Within r²SCAN on r²SCAN+rVV10 geometries, a surface Rh atom (bonded to 9 Rh, and to Cl and Ti of the adsorbate; 0.1 Å above the adsorbate-free surface's top heavy atom; one of 2 alike) beside the adsorbed product of the step TiCl4 → TiCl3* + Cl* on bare Rh(111) surface (adsorption density 1.01 nm⁻²) (remark: the product may have lower forms) is found to have a Bader effective charge of rhodium in the ground state of 0.01 e and a final-state partial charge on Rh from Bader analysis, including the charge of the core hole of -0.10 e.